First-principles data

CH3-functionalized a-SiO2 with 4.1 Si-CH3 sites per nm², C atom (bonded to 2 H, C and Al; one of 3 alike) of intact adsorbed AlEt3, surface coverage 0.69 nm⁻² by r2SCAN on r2SCAN+rVV10 geometries (remark: one small patch, and a learned potential made the glass; at best metastable, as a reacted form is lower) → Bader effective charge of carbon in the ground state -0.59 e, net Bader charge of the core-ionized carbon atom, core-hole charge included -1.30 e, adsorbate Bader electron gain in the core-hole state (overstates charge transfer) 0.07, peak-to-peak variation of the initial-state carbon 1s shift among like atoms 0.23 eV